First-principles data

MPB, on r2SCAN with the gap of HSE06 gives Sr2CaWO6 (P21/c) a smallest centre-to-centre separation of a waveguide pair at λ = 532 nm of 930 nm.
MPB, on r2SCAN with the gap of HSE06 predicts that HfCs4O4 (P2_1/c) has a smallest centre-to-centre separation of a waveguide pair at λ = 532 nm of 1346 nm.
MPB, on r2SCAN with the gap of HSE06 gives ZnSrOTe (Cmcm) a smallest centre-to-centre separation of a waveguide pair at λ = 532 nm of 536 nm.
MPB, on r2SCAN with the gap of HSE06 predicts that CaGa2GeN4 (I-42m) has a smallest centre-to-centre separation of a waveguide pair at λ = 532 nm of 684 nm.
MPB, on r2SCAN with the gap of HSE06 gives Zn3SeS2 (P3m1) a smallest centre-to-centre separation of a waveguide pair at λ = 532 nm of 628 nm.
MPB, on r2SCAN with the gap of HSE06 predicts that GaSiO3 (P-31m) has a smallest centre-to-centre separation of a waveguide pair at λ = 532 nm of 1263 nm.
MPB, on r2SCAN with the gap of HSE06 predicts that α-LiSiON has a smallest centre-to-centre separation of a waveguide pair at λ = 532 nm of 1350 nm.
MPB, on r2SCAN with the gap of HSE06 predicts that AuLaO3 (P2_1/c) has a smallest centre-to-centre separation of a waveguide pair at λ = 532 nm of 649 nm.
MPB, on r2SCAN with the gap of HSE06 predicts that Al2Zn3Te6 (R3) has a smallest centre-to-centre separation of a waveguide pair at λ = 532 nm of 460 nm.
MPB, on r2SCAN with the gap of G₀W₀@r2SCAN predicts that Al2GaP3 (Cc) (gap: G0W0, wavelength: 532, height: 106) has a smallest centre-to-centre separation of a waveguide pair at λ = 532 nm of 484 nm.
MPB, on r2SCAN with the gap of HSE06 predicts that Ca5Si2N6 (C2/m) has a smallest centre-to-centre separation of a waveguide pair at λ = 532 nm of 781 nm.
MPB, on r2SCAN with the gap of HSE06 predicts that WBa3N4 (Pbca) has a smallest centre-to-centre separation of a waveguide pair at λ = 532 nm of 645 nm.